First-principles data

r²SCAN run on Al5Sb3Te3 in Pmm2 finished: electronic contribution to the dielectric constant from r2SCAN = 8.49